formula, space group, case, method, strain-induced change in total energy [meV atom⁻¹], mean in-plane stress σ_∥ (positive = tensile) [GPa]
Pt4Ni2CuAgAl8, Imm2, +1% biaxial strain in the (001) plane, PET-OMat-S (machine-learned potential), 1.086, 1.255